| crystal | space group | functional | remark | E_mix (ref. SiGe and SiC, both C2/m) [meV/atom] |
|---|---|---|---|---|
| Si4Ge3C | Cm | r2SCAN+SOC | doubtful: it includes the strain energy of another functional's geometry | 153.0 |